According to r2SCAN, an In atom (bonded to 6 O; 3.06 Å from the defect) at interstitial H (charge -1; as H on metal; nearest metals Zn at 1.6 Å, In at 1.9 Å, Zn at 2.9 Å, In at 3.1 Å and Ga at 3.2 Å) in amorphous phase of InGaZnO₄ (270 K/ps quench) (remark: not checked against measurements; a learned potential made the glass; usually not the lowest form at this charge; without the cell's charged background, about 0.2 eV higher per unit of positive charge; with the core hole its sign may differ) has an initial-state In 1s binding energy relative to the average for indium in the defect-free film of -0.02 eV and an initial-state ΔBE(In 1s) vs. the same atom without the defect of -0.01 eV.